First-principles data

α-cristobalite SiO2(101) with 4.9 single silanols per nm², C atom (in C5H9N2, which has no bond to the surface; bonded to H and 2 N) of reacted 1,3-dimethylimidazol-2-ylidene (turned into C5H9N2 (with H from the slab, with no bond to the surface)), coverage 0.61 per nm² / r2SCAN+rVV10 (remark: other products may be lower) / r(C-H) 1.09 Å / r(C-N) 1.33 Å / z − z(top heavy atom of the adsorbate-free surface) 1.4 Å
fluorinated monoclinic HfO2(-111), with 18.3 F per nm², C atom (in CH3Al; bonded to 3 H and Al) of reacted AlMe3 (split into CH3Al (on F) and C2H6 (with no bond to the surface)), coverage 0.76 per nm² / r2SCAN+rVV10 (remark: the surface is metastable, as it has a lower form; other products may be lower) / r(C-H) 1.09 Å / r(C-Al) 1.91 Å / z − z(top heavy atom of the adsorbate-free surface) 2.5 Å
TiN(111) slab capped by a complete O plane in place of the next N plane, with one O–H bond per three capping O atoms, C atom (bonded to 3 H and C; one of 3 alike) of intact adsorbed AlEt3, adsorbate coverage of 1.08 per nm² / r2SCAN+rVV10 (remark: an idealized termination) / r(C-H) 1.09 Å / carbon–carbon bond length 1.54 Å / z − z(top heavy atom of the adsorbate-free surface) 2.9 Å
clean Mo(110), C atom (bonded to 3 H and C; one of 3 alike) of intact adsorbed (2,4-dimethylpentadienyl)(ethylcyclopentadienyl)ruthenium, adsorbate coverage of 0.89 per nm² / r2SCAN+rVV10 (remark: partly dissociated, with a bond stretched by over 18%) / r(C-H) 1.09 Å / carbon–carbon bond length 1.53 Å / z − z(top heavy atom of the adsorbate-free surface) 6.0 Å
a-Al2O3 with OH coverage of 7.2 nm⁻², C atom (bonded to H and 2 N; one of 2 alike) of intact adsorbed 1,2,4-triazole, adsorbate coverage of 0.90 per nm² / r2SCAN+rVV10 (remark: one small patch, and a learned potential made the glass; the surface is metastable, as it has a lower form) / r(C-H) 1.08 Å / d_min(C–N) 1.33 Å / largest bond length d(C–N) 1.35 Å / z − z(top heavy atom of the adsorbate-free surface) 0.8 Å
clean Ru(0001), C atom (bonded to 3 H and Si; one of 3 alike) of intact adsorbed SiMe3(NEt2), adsorbate coverage of 0.99 per nm² / r2SCAN+rVV10 / r(C-H) 1.09 Å / r(C-Si) 1.88 Å / z − z(top heavy atom of the adsorbate-free surface) 5.4 Å
Si3N4(0001) (β phase, NH2: 6.0 nm⁻², NH: 6.0 nm⁻²), C atom (in a molecule with no bond to the surface; bonded to 3 H and C) of intact adsorbed acetic acid, adsorbate coverage of 0.67 per nm² / r2SCAN+rVV10 / r(C-H) 1.09 Å / carbon–carbon bond length 1.50 Å / z − z(top heavy atom of the adsorbate-free surface) 3.4 Å
amorphous InGaZnO4 with 6.9 OH per nm², C atom (in C2H6GaO; bonded to 2 H, C and Ga) of the adsorbed product of the step O-GaEt2* + H2O → O-GaEt(OH)* + C2H6 (earlier: GaEt3 binds at O-H and loses Et as C2H6), coverage 0.86 per nm² / r2SCAN+rVV10 (remark: one small patch, and a learned potential made the glass; the surface is metastable, as it has a lower form; the product may have lower forms) / r(C-H) 1.09 Å / carbon–carbon bond length 1.53 Å / r(C-Ga) 1.94 Å / z − z(top heavy atom of the adsorbate-free surface) 2.6 Å
h-BN, (H_i–C_N) defect complex, C_3v configuration in the 0 charge state, lattice constants fixed at measured values / HSE06 / d(C–H) at the defect 1.107 Å
gaseous bis(cyclopentadienyl)dimethyltitanium (TiCp2Me2), C atom (bonded to 3 H and Ti; one of 2 alike), isolated molecule / r2SCAN+rVV10 / r(C-H) 1.09 Å / r(C-Ti) 2.16 Å
clean C54 TiSi2(001) surface, C atom (bonded to 3 H and C; one of 4 alike) of intact adsorbed SiH2(NEt2)2, adsorbate coverage of 0.64 per nm² / r2SCAN+rVV10 (remark: the thin slab distorts; the surface is metastable, as it has a lower form; partly dissociated, with a bond stretched by over 18%) / r(C-H) 1.09 Å / carbon–carbon bond length 1.52 Å / z − z(top heavy atom of the adsorbate-free surface) 3.4 Å
bare RuAl(110), C atom (bonded to 2 H, C and Al) of intact adsorbed AlEt3, coverage 1.00 per nm² / r2SCAN+rVV10 / r(C-H) 1.10 Å / carbon–carbon bond length 1.52 Å / r(C-Al) 2.00 Å / z − z(top heavy atom of the adsorbate-free surface) 3.3 Å
gaseous vinyltrimethylsilane (SiMe3(vinyl)), C atom (bonded to 2 H and C), gas phase, single molecule / r2SCAN+rVV10 / r(C-H) 1.09 Å / carbon–carbon bond length 1.33 Å
Si(100)-(2×1), with one OH and one H on each dimer, and every OH on the same side of the row, C atom (in C9H24HfN3; bonded to 2 H, N and C; one of 3 alike) of the adsorbed product of the step O-H* + Hf(NEtMe)4 → O-Hf(NEtMe)3* + HNEtMe, coverage 0.85 per nm² / r2SCAN+rVV10 (remark: the product may have lower forms) / r(C-H) 1.10 Å / r(C-N) 1.47 Å / carbon–carbon bond length 1.52 Å / z − z(top heavy atom of the adsorbate-free surface) 1.3 Å